Relaxed structures from a DFT study of interstitial O at the coincidence interface of C54 TiSi2(001) with N-terminated TiN(111)

They can include metastable forms and reference structures, such as a clean host or a free molecule. Learned potentials proposed many of the starting structures, and made any amorphous part.

A slab (N76Si80Ti97), relaxed in r2SCAN with the first 59 atoms held:
253
Lattice="11.873 4.1324 0 2.3153 12.3972 0 0 0 33.91" pbc="T T F"
Ti 6.746 12.921 12.448
Ti 1.578 0.713 12.522
Ti 6.043 2.951 12.542
Ti 7.681 5.336 12.515
Ti 4.798 5.538 12.549
Ti 12.162 7.48 12.549
Ti 9.275 7.725 12.517
Ti 6.421 7.929 12.505
Ti 3.5 8.15 12.505
Ti 7.993 10.312 12.549
Ti 5.175 10.5 12.481
Ti 3.167 3.127 12.57
Ti 10.599 5.1 12.567
Ti 1.856 5.755 12.616
Ti 10.864 10.109 12.579
Ti 2.295 10.737 12.608
Ti 12.488 12.507 12.615
Ti 9.603 12.75 12.583
Ti 11.27 15.127 12.567
N 4.554 2.164 13.589
N 1.678 2.338 13.645
N 10.671 6.753 13.614
N 7.794 7.007 13.595
N 2.052 7.411 13.627
N 6.182 4.607 13.705
N 6.521 9.55 13.667
N 10.901 11.841 13.749
N 5.36 12.186 13.702
N 9.073 4.479 13.825
N 9.327 9.389 13.814
N 3.772 9.729 13.78
N 8.017 12.063 13.768
N 2.46 12.357 13.805
N 9.78 14.42 13.758
N 12.162 9.112 13.855
N 12.675 14.261 13.866
N 3.288 4.793 14.218
N 4.884 7.175 14.187
Si 6.691 12.444 15.05
Si 4.202 8.616 15.145
Ti 4.228 11.303 15.128
Ti 9.151 11.1 15.164
Ti 4.386 2.995 15.349
Si 9.044 5.598 15.298
Si 4.327 5.831 15.348
Ti 6.818 7.095 15.321
Ti 11.35 15.359 15.311
Si 1.913 1.937 15.376
Si 6.701 4.378 15.406
Ti 11.506 7.205 15.37
Si 9.211 8.439 15.38
Si 6.61 9.917 15.395
Si 11.436 12.152 15.444
Si 13.279 13.705 15.445
Si 9.079 14.273 15.39
Si 11.72 4.642 15.452
Ti 1.909 7.104 15.523
Si 11.635 9.757 15.483
Si 2.072 4.324 15.581
N 0.057 0.026 6.519
N 4.558 2.206 6.512
N 1.672 2.425 6.52
N 9.057 4.37 6.523
N 6.173 4.591 6.523
N 3.288 4.813 6.53
N 10.67 6.77 6.522
N 7.788 6.982 6.512
N 4.9 7.196 6.518
N 2.02 7.417 6.542
N 12.283 9.168 6.538
N 9.409 9.379 6.518
N 6.522 9.592 6.503
N 3.632 9.807 6.517
N 11.026 11.769 6.539
N 8.145 11.99 6.509
N 5.254 12.208 6.5
N 12.634 14.158 6.536
N 9.763 14.379 6.526
Ti 3.053 1.477 7.331
Ti 12.047 5.822 7.349
Ti 9.166 6.039 7.343
Ti 6.284 6.261 7.342
Ti 7.902 8.651 7.332
Ti 5.017 8.867 7.333
Ti 9.516 11.044 7.347
Ti 6.636 11.263 7.318
Ti 3.754 11.476 7.332
Ti 8.251 13.658 7.337
Ti 7.55 3.651 7.351
Ti 4.667 3.869 7.351
Ti 1.787 4.086 7.361
Ti 3.4 6.478 7.363
Ti 10.783 8.431 7.354
Ti 2.137 9.083 7.37
Ti 12.395 10.826 7.383
Ti 11.133 13.433 7.368
Ti 12.748 15.825 7.355
N 1.56 0.751 8.874
N 6.064 2.924 8.876
N 3.172 3.152 8.881
N 10.56 5.099 8.886
N 7.687 5.311 8.88
N 4.786 5.532 8.894
N 1.904 5.752 8.906
N 12.167 7.501 8.886
N 9.288 7.712 8.881
N 6.401 7.917 8.867
N 3.519 8.138 8.886
N 10.9 10.106 8.91
N 8.028 10.32 8.868
N 5.136 10.54 8.858
N 2.256 10.748 8.89
N 12.513 12.495 8.912
N 9.646 12.714 8.891
N 6.759 12.938 8.865
N 11.265 15.103 8.901
Ti 4.561 2.233 10.019
Ti 1.671 2.424 10.042
Ti 9.066 4.372 10.035
Ti 10.676 6.762 10.038
Ti 7.778 6.968 10.024
Ti 4.897 7.191 10.023
Ti 9.405 9.376 10.03
Ti 6.518 9.588 10.017
Ti 3.638 9.8 10.036
Ti 8.146 11.988 10.008
Ti 5.249 12.2 9.985
Ti 9.764 14.391 10.037
Ti 6.174 4.596 10.07
Ti 3.294 4.816 10.069
Ti 2.022 7.402 10.095
Ti 12.289 9.165 10.065
Ti 11.027 11.773 10.091
Ti 2.378 12.409 10.059
Ti 12.651 14.152 10.068
N 6.644 11.252 11.228
N 3.058 1.486 11.259
N 7.57 3.651 11.299
N 4.665 3.881 11.309
N 1.793 4.09 11.32
N 12.067 5.813 11.29
N 9.186 6.041 11.294
N 6.272 6.253 11.291
N 3.397 6.466 11.327
N 10.784 8.451 11.299
N 7.893 8.651 11.267
N 5.026 8.847 11.256
N 2.134 9.08 11.328
N 9.499 11.059 11.323
N 3.772 11.46 11.295
N 11.129 13.45 11.332
N 8.259 13.67 11.264
N 12.772 15.82 11.328
N 12.389 10.828 11.353
Ti 3.094 9.153 17.389
Ti 7.897 9.151 17.43
Si 7.866 11.893 17.372
Ti 5.549 13.332 17.373
Ti 10.289 5.031 17.47
Ti 5.535 5.085 17.502
Si 3.235 6.441 17.544
Si 5.5 7.818 17.498
Si 10.289 10.512 17.53
Si 5.51 10.645 17.459
Si 3.062 11.859 17.466
Ti 10.243 13.289 17.454
Si 12.649 14.764 17.532
Si 0.851 2.336 17.612
Si 5.58 2.357 17.56
Si 3.2 3.664 17.561
Si 7.863 3.651 17.561
Si 7.987 6.456 17.563
Si 10.259 7.734 17.58
Ti 12.714 9.167 17.662
Si 12.578 11.839 17.704
Si 7.902 10.59 19.526
Si 3.196 2.305 19.639
Ti 3.18 5.049 19.633
Si 3.113 7.795 19.649
Si 7.872 7.801 19.637
Ti 5.504 9.213 19.628
Si 3.169 10.553 19.624
Si 5.445 11.928 19.564
Si 10.266 11.88 19.643
Ti 7.899 13.277 19.561
Ti 0.787 0.871 19.661
Si 5.497 3.641 19.685
Si 10.225 3.67 19.683
Ti 7.908 5.062 19.721
Si 10.355 6.413 19.663
Si 5.532 6.514 19.664
Ti 10.332 9.149 19.68
Ti 12.618 13.332 19.693
Si 10.296 14.716 19.678
Si 0.814 3.583 19.755
Si 12.719 10.567 19.788
Si 9.045 9.978 21.64
Si 6.556 13.75 21.591
Ti 6.708 11.217 21.682
Si 4.352 12.596 21.745
Si 4.412 4.594 21.77
Si 1.986 5.436 21.801
Si 6.642 5.821 21.827
Ti 9.082 7.079 21.774
Si 6.718 8.546 21.789
Si 2.067 8.605 21.754
Si 4.291 9.898 21.83
Si 9.046 12.637 21.77
Ti 13.825 15.391 21.796
Ti 6.753 3.022 21.862
Si 9.144 4.405 21.87
Si 11.462 5.745 21.861
Ti 4.283 7.155 21.912
Si 11.519 8.31 21.866
Ti 11.452 11.216 21.914
Si 11.41 13.97 21.869
Ti 2.038 2.881 21.988
Si 4.544 2.835 23.289
Si 1.669 6.967 23.522
Si 8.908 8.701 23.579
Si 6.815 4.711 23.902
Si 6.662 9.925 23.888
Si 1.881 10.015 23.93
Ti 9.038 11.212 23.939
Si 9.111 13.769 23.872
Si 11.405 4.297 23.966
Si 9.084 5.714 24.023
Ti 6.748 7.276 24.009
Si 4.584 8.792 23.992
Si 11.168 9.692 23.962
Ti 4.512 11.516 23.979
Ti 11.327 15.4 24.037
Ti 3.184 4.769 24.141
Si 11.461 12.701 24.073
Si 0.854 3.801 24.261
Si 2.706 2.192 24.89
Ti 10.23 7.686 25.397
Si 7.294 12.993 25.391
Ti 5.783 3.084 25.473
Ti 3.074 7.369 25.496
Si 5.143 5.641 25.576
Si 7.943 8.957 25.794
Si 3.461 9.811 25.781
Si 0.43 2.148 25.908
Ti 7.626 5.583 26.121
Si 2.947 12.069 26.075
Ti 10.042 13.046 26.14
Ti 10.225 4.817 26.163
Ti 12.737 14.216 26.224
Si 10.476 10.296 26.25
Si 12.388 11.744 26.323
Si 8.239 3.15 26.634
Si 8.213 11.162 26.634

A slab (N76Si80Ti97), relaxed in r2SCAN with the first 59 atoms held:
253
Lattice="11.873 4.1324 0 2.3153 12.3972 0 0 0 33.91" pbc="T T F"
Ti 6.746 12.921 12.448
Ti 1.578 0.713 12.522
Ti 6.043 2.951 12.542
Ti 7.681 5.336 12.515
Ti 4.798 5.538 12.549
Ti 12.162 7.48 12.549
Ti 9.275 7.725 12.517
Ti 6.421 7.929 12.505
Ti 3.5 8.15 12.505
Ti 7.993 10.312 12.549
Ti 5.175 10.5 12.481
Ti 3.167 3.127 12.57
Ti 10.599 5.1 12.567
Ti 1.856 5.755 12.616
Ti 10.864 10.109 12.579
Ti 2.295 10.737 12.608
Ti 12.488 12.507 12.615
Ti 9.603 12.75 12.583
Ti 11.27 15.127 12.567
N 4.554 2.164 13.589
N 1.678 2.338 13.645
N 10.671 6.753 13.614
N 7.794 7.007 13.595
N 2.052 7.411 13.627
N 6.182 4.607 13.705
N 6.521 9.55 13.667
N 10.901 11.841 13.749
N 5.36 12.186 13.702
N 9.073 4.479 13.825
N 9.327 9.389 13.814
N 3.772 9.729 13.78
N 8.017 12.063 13.768
N 2.46 12.357 13.805
N 9.78 14.42 13.758
N 12.162 9.112 13.855
N 12.675 14.261 13.866
N 3.288 4.793 14.218
N 4.884 7.175 14.187
Si 6.691 12.444 15.05
Si 4.202 8.616 15.145
Ti 4.228 11.303 15.128
Ti 9.151 11.1 15.164
Ti 4.386 2.995 15.349
Si 9.044 5.598 15.298
Si 4.327 5.831 15.348
Ti 6.818 7.095 15.321
Ti 11.35 15.359 15.311
Si 1.913 1.937 15.376
Si 6.701 4.378 15.406
Ti 11.506 7.205 15.37
Si 9.211 8.439 15.38
Si 6.61 9.917 15.395
Si 11.436 12.152 15.444
Si 13.279 13.705 15.445
Si 9.079 14.273 15.39
Si 11.72 4.642 15.452
Ti 1.909 7.104 15.523
Si 11.635 9.757 15.483
Si 2.072 4.324 15.581
N 0.057 0.026 6.52
N 4.558 2.206 6.512
N 1.672 2.425 6.52
N 9.057 4.37 6.523
N 6.173 4.59 6.523
N 3.288 4.813 6.53
N 10.67 6.77 6.522
N 7.788 6.981 6.512
N 4.9 7.196 6.518
N 2.019 7.417 6.543
N 12.283 9.168 6.538
N 9.408 9.379 6.518
N 6.522 9.592 6.504
N 3.632 9.807 6.517
N 11.026 11.769 6.539
N 8.145 11.99 6.509
N 5.254 12.208 6.5
N 12.634 14.158 6.536
N 9.763 14.379 6.526
Ti 3.053 1.476 7.331
Ti 12.047 5.822 7.35
Ti 9.166 6.039 7.343
Ti 6.284 6.261 7.342
Ti 7.902 8.651 7.332
Ti 5.017 8.867 7.333
Ti 9.516 11.044 7.348
Ti 6.636 11.263 7.318
Ti 3.754 11.476 7.332
Ti 8.251 13.658 7.337
Ti 7.55 3.651 7.351
Ti 4.666 3.869 7.351
Ti 1.787 4.086 7.361
Ti 3.4 6.478 7.363
Ti 10.783 8.431 7.354
Ti 2.137 9.083 7.37
Ti 12.395 10.826 7.383
Ti 11.133 13.433 7.368
Ti 12.748 15.825 7.356
N 1.56 0.751 8.874
N 6.064 2.924 8.876
N 3.172 3.152 8.881
N 10.56 5.099 8.887
N 7.686 5.311 8.88
N 4.786 5.532 8.894
N 1.904 5.752 8.906
N 12.167 7.501 8.886
N 9.288 7.711 8.881
N 6.401 7.917 8.867
N 3.519 8.138 8.886
N 10.9 10.106 8.91
N 8.028 10.32 8.868
N 5.136 10.54 8.858
N 2.256 10.748 8.89
N 12.513 12.495 8.912
N 9.646 12.714 8.892
N 6.759 12.938 8.865
N 11.266 15.103 8.901
Ti 4.561 2.232 10.02
Ti 1.671 2.424 10.042
Ti 9.066 4.372 10.035
Ti 10.676 6.762 10.038
Ti 7.779 6.968 10.024
Ti 4.897 7.191 10.023
Ti 9.405 9.376 10.031
Ti 6.518 9.588 10.016
Ti 3.638 9.8 10.036
Ti 8.146 11.988 10.008
Ti 5.249 12.2 9.986
Ti 9.763 14.391 10.037
Ti 6.174 4.596 10.07
Ti 3.294 4.816 10.069
Ti 2.022 7.402 10.095
Ti 12.288 9.165 10.065
Ti 11.026 11.773 10.091
Ti 2.378 12.409 10.059
Ti 12.65 14.152 10.068
N 6.644 11.252 11.228
N 3.058 1.486 11.259
N 7.57 3.651 11.299
N 4.665 3.881 11.309
N 1.793 4.09 11.32
N 12.067 5.813 11.29
N 9.186 6.041 11.294
N 6.273 6.252 11.291
N 3.397 6.466 11.327
N 10.784 8.451 11.299
N 7.893 8.651 11.267
N 5.026 8.847 11.256
N 2.134 9.08 11.328
N 9.499 11.059 11.323
N 3.771 11.46 11.295
N 11.129 13.45 11.332
N 8.259 13.67 11.264
N 12.772 15.82 11.328
N 12.389 10.828 11.353
Ti 3.095 9.143 17.377
Ti 7.901 9.149 17.43
Si 3.057 11.843 17.446
Si 7.864 11.906 17.377
Ti 5.543 13.341 17.379
Ti 10.289 5.032 17.468
Ti 5.53 5.081 17.511
Si 3.234 6.426 17.541
Si 5.502 7.814 17.502
Si 10.286 10.53 17.518
Si 5.51 10.638 17.45
Ti 10.242 13.294 17.455
Si 12.644 14.758 17.524
Si 5.58 2.347 17.577
Si 0.863 2.365 17.597
Si 7.853 3.645 17.565
Si 3.193 3.659 17.578
Si 7.989 6.453 17.568
Si 10.258 7.74 17.564
Ti 12.712 9.172 17.67
Si 12.578 11.842 17.705
Si 7.932 10.589 19.509
Si 5.451 11.93 19.541
Ti 0.791 0.857 19.597
Si 10.336 6.434 19.645
Si 3.153 7.787 19.634
Ti 5.531 9.215 19.63
Si 3.181 10.539 19.594
Ti 7.863 13.278 19.606
Si 3.201 2.299 19.686
Si 5.462 3.634 19.708
Si 10.189 3.652 19.656
Ti 3.184 5.06 19.658
Ti 7.894 5.059 19.729
Si 5.554 6.523 19.675
Si 7.897 7.789 19.657
Ti 10.332 9.167 19.655
Si 10.256 11.891 19.655
Ti 12.615 13.337 19.693
Si 10.255 14.711 19.687
Si 0.832 3.575 19.762
Si 12.745 10.578 19.799
Ti 6.731 11.209 21.631
Si 11.401 5.416 21.672
Si 2.084 8.567 21.703
Si 9.079 10.004 21.655
Si 4.271 12.555 21.672
Si 6.497 13.701 21.702
Ti 13.764 15.28 21.75
Si 4.415 4.669 21.814
Si 6.664 5.853 21.846
Ti 9.159 7.095 21.831
Si 6.775 8.565 21.794
Si 11.549 8.579 21.758
Si 4.303 9.938 21.805
Si 9.053 12.64 21.796
Ti 6.72 3.036 21.895
Si 9.091 4.38 21.879
Si 2.011 5.426 21.867
Ti 4.325 7.216 21.949
Ti 11.475 11.226 21.936
Si 11.38 13.963 21.875
Ti 1.959 2.851 22.099
Si 4.522 2.909 23.293
Si 11.449 6.829 23.435
Si 1.706 7.034 23.538
Si 8.943 8.793 23.621
Si 6.803 4.75 23.917
Si 1.864 9.818 23.891
Si 6.774 9.97 23.886
Ti 5.006 11.901 23.922
Si 9.166 13.814 23.893
Si 11.548 4.086 23.958
Si 9.086 5.695 24.05
Ti 6.83 7.333 24.038
Si 4.67 8.969 24.005
Si 11.257 9.731 24.041
Ti 9.086 11.267 24.008
Si 11.468 12.72 24.103
Ti 11.359 15.401 24.061
Ti 3.095 4.763 24.262
Si 3.035 2.076 24.986
Si 0.835 3.847 25.077
Ti 10.12 7.719 25.425
Si 7.392 13.01 25.416
Ti 5.812 3.136 25.484
Si 5.139 5.726 25.545
Ti 3.116 7.628 25.456
Si 3.519 10.111 25.741
Si 7.95 9.077 25.843
Si 3.318 12.454 25.952
Ti 10.354 4.79 26.103
Ti 7.664 5.572 26.127
Ti 10.091 13.11 26.179
Ti 12.786 14.257 26.182
Si 10.516 10.351 26.294
Si 12.433 11.803 26.375
Si 8.321 3.195 26.665
Si 8.281 11.229 26.748

A slab (N76Si80Ti97), relaxed in r2SCAN with the first 59 atoms held:
253
Lattice="11.873 4.1324 0 2.3153 12.3972 0 0 0 33.91" pbc="T T F"
Ti 6.746 12.921 12.448
Ti 1.578 0.713 12.522
Ti 6.043 2.951 12.542
Ti 7.681 5.336 12.515
Ti 4.798 5.538 12.549
Ti 12.162 7.48 12.549
Ti 9.275 7.725 12.517
Ti 6.421 7.929 12.505
Ti 3.5 8.15 12.505
Ti 7.993 10.312 12.549
Ti 5.175 10.5 12.481
Ti 3.167 3.127 12.57
Ti 10.599 5.1 12.567
Ti 1.856 5.755 12.616
Ti 10.864 10.109 12.579
Ti 2.295 10.737 12.608
Ti 12.488 12.507 12.615
Ti 9.603 12.75 12.583
Ti 11.27 15.127 12.567
N 4.554 2.164 13.589
N 1.678 2.338 13.645
N 10.671 6.753 13.614
N 7.794 7.007 13.595
N 2.052 7.411 13.627
N 6.182 4.607 13.705
N 6.521 9.55 13.667
N 10.901 11.841 13.749
N 5.36 12.186 13.702
N 9.073 4.479 13.825
N 9.327 9.389 13.814
N 3.772 9.729 13.78
N 8.017 12.063 13.768
N 2.46 12.357 13.805
N 9.78 14.42 13.758
N 12.162 9.112 13.855
N 12.675 14.261 13.866
N 3.288 4.793 14.218
N 4.884 7.175 14.187
Si 6.691 12.444 15.05
Si 4.202 8.616 15.145
Ti 4.228 11.303 15.128
Ti 9.151 11.1 15.164
Ti 4.386 2.995 15.349
Si 9.044 5.598 15.298
Si 4.327 5.831 15.348
Ti 6.818 7.095 15.321
Ti 11.35 15.359 15.311
Si 1.913 1.937 15.376
Si 6.701 4.378 15.406
Ti 11.506 7.205 15.37
Si 9.211 8.439 15.38
Si 6.61 9.917 15.395
Si 11.436 12.152 15.444
Si 13.279 13.705 15.445
Si 9.079 14.273 15.39
Si 11.72 4.642 15.452
Ti 1.909 7.104 15.523
Si 11.635 9.757 15.483
Si 2.072 4.324 15.581
N 0.057 0.026 6.519
N 4.558 2.206 6.512
N 1.672 2.425 6.52
N 9.057 4.37 6.523
N 6.173 4.591 6.523
N 3.288 4.813 6.53
N 10.67 6.77 6.522
N 7.788 6.981 6.512
N 4.9 7.196 6.518
N 2.019 7.417 6.542
N 12.283 9.168 6.538
N 9.408 9.379 6.518
N 6.522 9.592 6.503
N 3.632 9.807 6.517
N 11.026 11.769 6.539
N 8.145 11.99 6.509
N 5.254 12.208 6.5
N 12.634 14.158 6.536
N 9.763 14.379 6.526
Ti 3.053 1.476 7.331
Ti 12.047 5.822 7.349
Ti 9.166 6.039 7.343
Ti 6.284 6.261 7.342
Ti 7.902 8.651 7.332
Ti 5.017 8.867 7.333
Ti 9.516 11.044 7.347
Ti 6.636 11.263 7.317
Ti 3.754 11.476 7.332
Ti 8.251 13.658 7.337
Ti 7.55 3.651 7.351
Ti 4.666 3.869 7.351
Ti 1.787 4.086 7.361
Ti 3.4 6.478 7.363
Ti 10.783 8.431 7.354
Ti 2.137 9.083 7.37
Ti 12.395 10.827 7.383
Ti 11.133 13.433 7.368
Ti 12.748 15.825 7.355
N 1.56 0.751 8.874
N 6.064 2.924 8.876
N 3.172 3.153 8.881
N 10.56 5.099 8.886
N 7.686 5.311 8.88
N 4.786 5.532 8.894
N 1.904 5.752 8.906
N 12.167 7.501 8.886
N 9.288 7.712 8.881
N 6.401 7.917 8.867
N 3.519 8.138 8.886
N 10.9 10.106 8.91
N 8.028 10.32 8.868
N 5.136 10.54 8.858
N 2.256 10.748 8.89
N 12.513 12.495 8.912
N 9.646 12.714 8.891
N 6.759 12.938 8.865
N 11.265 15.103 8.9
Ti 4.561 2.233 10.019
Ti 1.671 2.424 10.042
Ti 9.066 4.371 10.035
Ti 10.676 6.762 10.038
Ti 7.778 6.968 10.023
Ti 4.896 7.191 10.023
Ti 9.405 9.376 10.03
Ti 6.517 9.589 10.016
Ti 3.638 9.8 10.036
Ti 8.146 11.988 10.008
Ti 5.249 12.2 9.986
Ti 9.764 14.391 10.037
Ti 6.174 4.596 10.07
Ti 3.294 4.816 10.069
Ti 2.022 7.402 10.095
Ti 12.289 9.164 10.065
Ti 11.026 11.773 10.091
Ti 2.378 12.409 10.06
Ti 12.651 14.152 10.068
N 6.644 11.252 11.228
N 3.059 1.486 11.259
N 7.57 3.651 11.299
N 4.665 3.881 11.309
N 1.793 4.09 11.32
N 12.067 5.813 11.29
N 9.186 6.042 11.294
N 6.272 6.252 11.291
N 3.397 6.466 11.327
N 10.784 8.451 11.298
N 7.893 8.651 11.267
N 5.026 8.847 11.256
N 2.134 9.08 11.327
N 9.499 11.059 11.322
N 3.772 11.46 11.295
N 11.129 13.45 11.332
N 8.259 13.67 11.264
N 12.772 15.82 11.328
N 12.388 10.828 11.353
Ti 3.092 9.146 17.38
Ti 7.894 9.151 17.42
Si 7.866 11.886 17.393
Ti 5.549 13.331 17.384
Ti 10.284 5.027 17.462
Ti 5.526 5.077 17.506
Si 3.233 6.43 17.543
Si 5.495 7.813 17.496
Si 10.283 10.517 17.52
Si 5.507 10.644 17.458
Si 3.061 11.861 17.462
Ti 10.241 13.287 17.457
Si 12.647 14.764 17.531
Si 0.857 2.338 17.611
Si 5.579 2.346 17.574
Si 3.191 3.648 17.571
Si 7.854 3.641 17.56
Si 7.981 6.449 17.556
Si 10.261 7.725 17.572
Ti 12.711 9.166 17.664
Si 12.579 11.845 17.705
Si 7.954 10.559 19.549
Ti 3.17 5.042 19.641
Si 3.124 7.785 19.647
Si 7.866 7.799 19.615
Ti 5.51 9.216 19.624
Si 3.181 10.551 19.592
Si 5.466 11.922 19.572
Si 10.276 11.871 19.649
Ti 7.874 13.27 19.595
Ti 0.775 0.868 19.657
Si 3.204 2.283 19.676
Si 5.465 3.631 19.7
Si 10.195 3.682 19.67
Ti 7.889 5.057 19.713
Si 10.338 6.402 19.654
Si 5.514 6.516 19.668
Ti 10.33 9.15 19.653
Ti 12.63 13.342 19.695
Si 10.27 14.708 19.678
Si 0.807 3.579 19.756
Si 12.729 10.576 19.793
Ti 9.046 7.078 21.742
Si 2.119 8.651 21.733
Si 9.074 9.795 21.724
Ti 6.767 11.184 21.694
Si 4.293 12.558 21.709
Si 9.073 12.599 21.746
Si 6.533 13.7 21.695
Ti 13.782 15.384 21.737
Si 4.383 4.644 21.796
Si 1.947 5.4 21.813
Si 6.628 5.82 21.813
Si 11.461 8.314 21.825
Si 6.767 8.555 21.773
Si 4.322 9.961 21.818
Ti 6.728 3.017 21.871
Si 9.114 4.426 21.881
Si 11.461 5.78 21.878
Ti 11.458 11.171 21.926
Si 11.404 13.971 21.862
Ti 2.026 2.84 22.01
Ti 4.3 7.227 21.952
Si 4.516 2.893 23.317
Si 1.724 7.047 23.472
Si 9.042 8.492 23.814
Si 9.151 13.764 23.841
Si 11.293 4.323 23.858
Si 6.869 4.701 23.886
Ti 9.254 11.195 23.859
Si 13.731 14.156 23.889
Ti 6.664 7.267 23.985
Si 4.775 9.035 24.011
Si 11.32 9.514 23.998
Si 7.011 9.891 24.008
Ti 5.075 11.852 23.962
Ti 11.302 15.388 24.032
Si 9.136 5.877 24.074
Si 11.534 12.735 24.075
Ti 3.07 4.818 24.163
Si 0.88 3.43 24.311
Si 2.906 2.106 25.093
Ti 3.179 7.545 25.399
Si 7.331 12.876 25.402
Ti 5.784 3.058 25.482
Si 5.092 5.605 25.517
Si 3.518 10.018 25.718
Ti 10.567 7.745 25.765
Si 3.107 12.329 25.799
Si 8.033 8.19 26.034
Ti 10.303 4.838 26.13
Ti 7.574 5.577 26.111
Ti 9.999 12.994 26.081
Ti 12.807 14.288 26.192
Si 10.63 10.334 26.285
Si 8.238 10.746 26.298
Si 12.474 11.83 26.33
Si 0.678 2.254 26.474
Si 8.289 3.154 26.628
